Calculated properties

DFT-r2SCAN gives TaNbIr2 in P4/mmm a Ta 5d orbital occupancy per atom of 3.9, a band center ε_5d − EF of occupied Ta states of -2.85 eV, a Nb 4d orbital occupancy per atom of 4.2, a band center ε_4d − EF of occupied Nb states of -2.81 eV, an Ir 5d orbital occupancy per atom of 7.9 and a band center ε_5d − EF of occupied Ir states of -3.31 eV.
r2SCAN+rVV10 gives C18H11BF5NO in P-1 an average Bader charge of C of 0.18 e, an average Bader charge of H of 0.09 e, an average Bader charge of B of 2.45 e, an average Bader charge of O of -1.36 e, an average Bader charge of N of -1.52 e and an average Bader charge of F of -0.75 e.
DFT-r2SCAN gives Y2Pd3Ag2 in C2/m a width of the hyperbolic region of 0.00 eV and an average interband contribution to Im(ε) in the 800–2500 nm range of 33.
DFT-r2SCAN predicts that Ca3SiP4 in Pnma has a b-axis hole effective mass of 0.23 m_e, a hole effective mass along c of 0.99 m_e and a hole effective mass along the a axis of 5.6 m_e.
DFT-r2SCAN gives AgZn2In2 in P4/mbm an Ag 4d contribution to N(EF) in states per eV per Ag atom of 0.040, a Zn 3d contribution to N(EF) in states per eV per Zn atom of 0.008, an In 5s contribution to N(EF) in states per eV per In atom of 0.10 and an In 5p contribution to N(EF) in states per eV per In atom of 0.38.
DFT-r2SCAN predicts that Y2Zn4Ga3Al in P-4m2 has a compression modulus of 88 GPa.
DFT-r2SCAN predicts that the 121Sb Mössbauer spectrum of CsK2SbF6 in R3 has an isomeric shift of Sb referred to InSb of -6.97 mm/s, a Sb quadrupole interaction eQV_zz of 10.99 mm/s, an antimony electric field gradient (Vzz) of -25.1 ×10²¹ V/m² and an asymmetry parameter η of the Sb EFG tensor of 0.00.
r2SCAN shifted to the HSE06 gap with spin–orbit coupling gives sodium monouranate (Na2UO4) in Pbam a static refractive index n(0) of 1.88, an optical permittivity ε_opt of 3.52, a refractive index at a wavelength of 589 nm of 1.92, a Δn (long-wavelength limit) of 0.201, a birefringence at a wavelength of 589 nm of 0.229 and a reciprocal dispersive power of 27.
DFT-r2SCAN predicts that Mg5Ga3 in Cmmm has a g(EF) of 0.32 per eV per atom.
DFT-r2SCAN predicts that V4Ru5Si in P4/mmm has a volume-specific absorption cross-section σ_abs/V of a small sphere in H₂O (400–700 nm) of 7.2 μm²/μm³ and a volume-specific absorption cross-section σ_abs/V of a small sphere in H₂O (700–1350 nm) of 4.0 μm²/μm³.
DFT-r2SCAN predicts that Sc4Co2NiGa in R-3m has a color coordinate L* of 73, a CIELAB a* of -1, a CIELAB b* of 3 and a C* value in CIELAB color space of 3.
r2SCAN+rVV10 gives C20H28N6O6S2 in P-1 a formation energy from the elements of -0.33 eV atom⁻¹.
DFT-r2SCAN gives TbTmCu2O2Se2 in P4mm a m* of holes parallel to the (001) plane of 0.60 m_e and a hole effective mass along c of 2.9 m_e.
DFT-r2SCAN gives W2Ru6B in Fm-3m an elastic stiffness C11 of 528 GPa, an elastic stiffness C12 of 219 GPa and an elastic stiffness C44 of 199 GPa.
r2SCAN+rVV10 gives C6H15BrN3NaO3 in P31c a H 1s orbital occupancy per atom of 0.6, a band center ε_1s − E_VBM of occupied H states of -5.36 eV, a Br 4p orbital occupancy per atom of 5.6 and a band center ε_4p − E_VBM of occupied Br states of -0.90 eV.
DFT-HSE06 predicts that MgNi2F6 in P-31m has a theoretical minimum direct energy gap of 6.40 eV.
r2SCAN+rVV10 predicts that BaBSe3 in P21/c has a compression modulus of 29 GPa.
r2SCAN shifted to the HSE06 gap predicts that CsAgAlF6 in Pnma has a theoretical absorption edge offset above Eg of 0.09 eV, a lowest photon energy with direct absorption coefficient α_dir ≥ 10 μm⁻¹ of 3.12 eV, an α_dir(589 nm) of 0.00 per μm and a limiting efficiency of a 0.5-micrometre-thick solar cell based on the direct absorption spectrum of 4.6 %.
DFT-r2SCAN predicts that Ba3Zn10In in Immm has a mean atomic volume of 22.4 Å^3/atom.
r2SCAN+rVV10 predicts that Tl3Cd2UTe6 in C2/m has an energy above hull (E_hull) of 48 meV atom⁻¹, an E_coh of 3.09 eV atom⁻¹, a density of 7.84 g/cc and a formation energy per atom including spin-orbit coupling of -0.502 eV atom⁻¹.
r2SCAN+rVV10 gives Zn3PBr2F in Pm a minimum Zn–F interatomic distance of 1.90 angstrom, a minimum Zn–P interatomic distance of 2.25 angstrom and a minimum Zn–Br interatomic distance of 2.51 angstrom.
r2SCAN+U+rVV10 gives Tl2NiBr5 in I4mm a NV (300 K) of 4.5e+19 cm⁻³, an energy offset ΔE to the next same-spin valence band of 0.00 eV and a magnitude of the VBM offset between spin channels of 0.14 eV.
DFT-r2SCAN gives Ni6SiTe2 in I4mm a net magnetic moment μ of 0.02 μ_B/atom.
DFT-r2SCAN predicts that Mn4AuC2As in P-6m2 has a density of states at the Fermi level with spin-orbit coupling of 0.14 per eV per atom.